Calculated properties

Q: What does PET-OMat-S (machine-learned potential) give for Ta2CoCu (space group I4/mmm)?
A: The c44 is 91.58 GPa and the Poisson's ratio from the Hill-averaged bulk and shear moduli is 0.356.

Q: What does MACE-MPA-0 (machine-learned potential) give for Ba2O9ScSrTi2 (space group P-3m1)?
A: The c44 is 74.60 GPa, the Poisson's ratio from the Hill-averaged bulk and shear moduli is 0.273, the aggregate compressional wave velocity V_P is 6.800 km s⁻¹, the transverse sound velocity v_t of the polycrystalline aggregate is 3.798 km s⁻¹ and the elastic Debye temperature θ_D is 530.0 K.

Q: What does PET-OMat-S (machine-learned potential) give for the Ca-Cu-Rh compound Ca2CuRh3 (space group R-3m)?
A: The c44 is 41.00 GPa, the Poisson's ratio from the Hill-averaged bulk and shear moduli is 0.310, the aggregate compressional wave velocity V_P is 4.896 km s⁻¹, the transverse sound velocity v_t of the polycrystalline aggregate is 2.571 km s⁻¹ and the elastic Debye temperature θ_D is 328.6 K.

Q: What does SevenNet-l3i5 (machine-learned potential) give for C5MoSi3Ta (space group R3m)?
A: The c44 is 38.97 GPa, the Poisson's ratio from the Hill-averaged bulk and shear moduli is 0.342, the aggregate compressional wave velocity V_P is 7.019 km s⁻¹, the transverse sound velocity v_t of the polycrystalline aggregate is 3.441 km s⁻¹ and the elastic Debye temperature θ_D is 507.4 K.

Q: What does EAM (force field) give for the Co-Ag-Cu compound Co2AgCu (space group P4mm)?
A: The c44 is 67.36 GPa, the Poisson's ratio from the Hill-averaged bulk and shear moduli is 0.351, the aggregate compressional wave velocity V_P is 4.602 km s⁻¹, the transverse sound velocity v_t of the polycrystalline aggregate is 2.204 km s⁻¹ and the elastic Debye temperature θ_D is 313.0 K.

Q: What does r2SCAN+rVV10 give for HfReSe3Te (space group P3m1) (remark: doubtful)?
A: The c44 is 13.23 GPa and the Poisson's ratio from the Hill-averaged bulk and shear moduli is 0.178.

Task: estimate the MACE-MPA-0 (machine-learned potential) result for CoFeGa2Hf2Ir2 (space group P-4m2).
Answer: c44 103.1 GPa, Poisson's ratio from the Hill-averaged bulk and shear moduli 0.344, aggregate compressional wave velocity V_P 4.539 km s⁻¹, transverse sound velocity v_t of the polycrystalline aggregate 2.215 km s⁻¹ and elastic Debye temperature θ_D 301.3 K

Q: What does PET-OMat-S (machine-learned potential) give for AgPdAu2In (space group P3m1)?
A: The c44 is 7.08 GPa, the largest normal-mode wavenumber at the simulation cell's Brillouin-zone center is 172.7 cm^-1, the Poisson's ratio from the Hill-averaged bulk and shear moduli is 0.444, the aggregate compressional wave velocity V_P is 3.054 km s⁻¹, the transverse sound velocity v_t of the polycrystalline aggregate is 0.972 km s⁻¹ and the elastic Debye temperature θ_D is 121.2 K.

Q: What does DFT (r2SCAN) give for MnAl2GeO6 (space group R3) (on the lattice of MnAl2SnO6)?
A: The c44 is 72.29 GPa, the largest atomic spin magnetic moment is 4.320 μB, the Poisson's ratio from the Hill-averaged bulk and shear moduli is 0.271, the aggregate compressional wave velocity V_P is 7.875 km s⁻¹, the transverse sound velocity v_t of the polycrystalline aggregate is 4.417 km s⁻¹ and the elastic Debye temperature θ_D is 680.4 K.

Task: estimate the MACE-MPA-0 (machine-learned potential) result for the lead zirconium oxide Pb2ZrO6 (space group P-3m1).
Answer: c44 84.49 GPa, Poisson's ratio from the Hill-averaged bulk and shear moduli 0.269, aggregate compressional wave velocity V_P 4.096 km s⁻¹, transverse sound velocity v_t of the polycrystalline aggregate 2.304 km s⁻¹ and elastic Debye temperature θ_D 328.2 K

Q: What does DFT (r2SCAN) give for La2Pd6In (space group P-3m1)?
A: The c44 is 21.87 GPa, the Poisson's ratio from the Hill-averaged bulk and shear moduli is 0.363, the aggregate compressional wave velocity V_P is 3.921 km s⁻¹, the transverse sound velocity v_t of the polycrystalline aggregate is 1.819 km s⁻¹ and the elastic Debye temperature θ_D is 224.4 K.

Q: What does MACE-MPA-0 (machine-learned potential) give for the Co-Pt-Ni compound CoPt2Ni9 (space group P4/mmm)?
A: The c44 is 128.7 GPa, the Poisson's ratio from the Hill-averaged bulk and shear moduli is 0.306, the aggregate compressional wave velocity V_P is 5.516 km s⁻¹, the transverse sound velocity v_t of the polycrystalline aggregate is 2.916 km s⁻¹ and the elastic Debye temperature θ_D is 426.1 K.

Task: estimate the TPSS result for the potassium lead fluoride KPbF3 (space group Pm-3m).
Answer: c44 6.90 GPa, Poisson's ratio from the Hill-averaged bulk and shear moduli 0.341, aggregate compressional wave velocity V_P 3.696 km s⁻¹, transverse sound velocity v_t of the polycrystalline aggregate 1.815 km s⁻¹ and elastic Debye temperature θ_D 215.0 K

Task: estimate the MACE-MPA-0 (machine-learned potential) result for the scandium platinum germanide ScPt3Ge (space group P4mm) (lattice parameters set to YPt3Ge values).
Answer: c44 11.40 GPa, Poisson's ratio from the Hill-averaged bulk and shear moduli 0.388, aggregate compressional wave velocity V_P 3.394 km s⁻¹, transverse sound velocity v_t of the polycrystalline aggregate 1.453 km s⁻¹ and elastic Debye temperature θ_D 184.2 K

Q: What does PET-OMat-S (machine-learned potential) give for the strontium gold phosphide Sr2AuP (space group R3m)?
A: The c44 is 13.08 GPa, the Poisson's ratio from the Hill-averaged bulk and shear moduli is 0.271, the aggregate compressional wave velocity V_P is 3.003 km s⁻¹, the transverse sound velocity v_t of the polycrystalline aggregate is 1.683 km s⁻¹ and the elastic Debye temperature θ_D is 175.0 K.

Q: What does PET-OMat-S (machine-learned potential) give for the Cr-Cu-Rh-Pd compound CrCu4Rh2Pd (space group P-4m2)?
A: The c44 is 74.79 GPa, the Poisson's ratio from the Hill-averaged bulk and shear moduli is 0.339, the aggregate compressional wave velocity V_P is 4.876 km s⁻¹, the transverse sound velocity v_t of the polycrystalline aggregate is 2.409 km s⁻¹ and the elastic Debye temperature θ_D is 342.6 K.

Q: What does PET-OMat-S (machine-learned potential) give for the Mn-Pd-Au compound MnPd9Au2 (space group P4/mmm)?
A: The c44 is 68.19 GPa, the Poisson's ratio from the Hill-averaged bulk and shear moduli is 0.369, the aggregate compressional wave velocity V_P is 4.083 km s⁻¹, the transverse sound velocity v_t of the polycrystalline aggregate is 1.859 km s⁻¹ and the elastic Debye temperature θ_D is 249.5 K.

Task: estimate the HISS result for BaAuP (space group I-4m2).
Answer: c44 26.78 GPa, Poisson's ratio from the Hill-averaged bulk and shear moduli 0.282, aggregate compressional wave velocity V_P 3.683 km s⁻¹, transverse sound velocity v_t of the polycrystalline aggregate 2.029 km s⁻¹ and elastic Debye temperature θ_D 228.6 K

Q: What does MACE-MPA-0 (machine-learned potential) give for the Fe-Ga-Cd compound Fe3GaCd2 (space group P4/mmm)?
A: The c44 is 72.19 GPa, the Poisson's ratio from the Hill-averaged bulk and shear moduli is 0.319, the aggregate compressional wave velocity V_P is 4.621 km s⁻¹, the transverse sound velocity v_t of the polycrystalline aggregate is 2.382 km s⁻¹ and the elastic Debye temperature θ_D is 321.4 K.

Q: What does PET-OMAD-S (machine-learned potential) give for CdMg2S2Se (space group R3m)?
A: The c44 is 14.43 GPa, the Poisson's ratio from the Hill-averaged bulk and shear moduli is 0.364, the aggregate compressional wave velocity V_P is 4.646 km s⁻¹, the transverse sound velocity v_t of the polycrystalline aggregate is 2.149 km s⁻¹ and the elastic Debye temperature θ_D is 248.5 K.

Q: What does PET-OMat-S (machine-learned potential) give for SrLaFe2O5 (space group P4/mmm)?
A: The c44 is 40.34 GPa, the Poisson's ratio from the Hill-averaged bulk and shear moduli is 0.310, the aggregate compressional wave velocity V_P is 5.653 km s⁻¹, the transverse sound velocity v_t of the polycrystalline aggregate is 2.965 km s⁻¹ and the elastic Debye temperature θ_D is 413.2 K.

Task: estimate the PET-OMat-S (machine-learned potential) result for the Mn-Fe-Tl compound MnFe5Tl4 (space group P4/mmm) (remark: doubtful: it relaxed to a cell whose proportions differ from the given one's by over 8%).
Answer: c44 21.79 GPa, Poisson's ratio from the Hill-averaged bulk and shear moduli 0.366, aggregate compressional wave velocity V_P 2.849 km s⁻¹, transverse sound velocity v_t of the polycrystalline aggregate 1.310 km s⁻¹ and elastic Debye temperature θ_D 171.2 K

Q: What does PET-OMat-S (machine-learned potential) give for Zn2SbTi3O8 (space group R-3m) (on the lattice of Zn2SbNi3O8)?
A: The c44 is 27.34 GPa, the Poisson's ratio from the Hill-averaged bulk and shear moduli is 0.429, the aggregate compressional wave velocity V_P is 6.438 km s⁻¹, the transverse sound velocity v_t of the polycrystalline aggregate is 2.264 km s⁻¹ and the elastic Debye temperature θ_D is 343.3 K.

Q: What does MACE-MPA-0 (machine-learned potential) give for ordered IrNiGe0.5Si0.5 (space group P4mm)?
A: The c44 is 32.57 GPa, the Poisson's ratio from the Hill-averaged bulk and shear moduli is 0.395, the aggregate compressional wave velocity V_P is 4.716 km s⁻¹, the transverse sound velocity v_t of the polycrystalline aggregate is 1.965 km s⁻¹ and the elastic Debye temperature θ_D is 282.8 K.

Task: estimate the SevenNet-l3i5 (machine-learned potential) result for the Ta-Cr-Ir compound TaCrIr6 (space group P4/mmm).
Answer: c44 171.8 GPa, Poisson's ratio from the Hill-averaged bulk and shear moduli 0.308, aggregate compressional wave velocity V_P 5.090 km s⁻¹, transverse sound velocity v_t of the polycrystalline aggregate 2.680 km s⁻¹ and elastic Debye temperature θ_D 365.5 K

Q: What does EAM (force field) give for TiMo5Al2 (space group P-4m2)?
A: The c44 is 70.43 GPa, the Poisson's ratio from the Hill-averaged bulk and shear moduli is 0.302, the aggregate compressional wave velocity V_P is 6.473 km s⁻¹, the transverse sound velocity v_t of the polycrystalline aggregate is 3.444 km s⁻¹ and the elastic Debye temperature θ_D is 448.5 K.

Q: What does DFT (PBEsol) give for the palladium germanide PdGe4 (space group P3121)?
A: The c44 is 40.63 GPa, the Poisson's ratio from the Hill-averaged bulk and shear moduli is 0.329, the aggregate compressional wave velocity V_P is 4.370 km s⁻¹, the transverse sound velocity v_t of the polycrystalline aggregate is 2.204 km s⁻¹ and the elastic Debye temperature θ_D is 281.6 K.

Task: estimate the PET-OMat-S (machine-learned potential) result for Co5Cu4 (space group I4/mmm).
Answer: c44 100.7 GPa, Poisson's ratio from the Hill-averaged bulk and shear moduli 0.321, aggregate compressional wave velocity V_P 5.476 km s⁻¹, transverse sound velocity v_t of the polycrystalline aggregate 2.812 km s⁻¹ and elastic Debye temperature θ_D 417.8 K

Task: estimate the SevenNet-0 (machine-learned potential) result for Cd2GeP4Pb (space group I-4).
Answer: c44 17.30 GPa, Poisson's ratio from the Hill-averaged bulk and shear moduli 0.377, aggregate compressional wave velocity V_P 3.616 km s⁻¹, transverse sound velocity v_t of the polycrystalline aggregate 1.606 km s⁻¹ and elastic Debye temperature θ_D 182.3 K

Q: What does hybrid DFT (HSE06) give for Mg2NiAg (space group Fm-3m)?
A: The c44 is 51.94 GPa, the Poisson's ratio from the Hill-averaged bulk and shear moduli is 0.328, the aggregate compressional wave velocity V_P is 4.586 km s⁻¹, the transverse sound velocity v_t of the polycrystalline aggregate is 2.320 km s⁻¹ and the elastic Debye temperature θ_D is 306.6 K.

Q: What does DFT (r2SCAN) give for SrHgAs (space group P-6m2) (on the lattice of SrAuAs)?
A: The c44 is 33.18 GPa.

Q: What does hybrid DFT (HSE06) give for CrPt4Zn (space group P4/mmm) (remark: not the ground state; doubtful)?
A: The c44 is 86.30 GPa, the Poisson's ratio from the Hill-averaged bulk and shear moduli is 0.325, the aggregate compressional wave velocity V_P is 4.408 km s⁻¹, the transverse sound velocity v_t of the polycrystalline aggregate is 2.246 km s⁻¹ and the elastic Debye temperature θ_D is 306.0 K.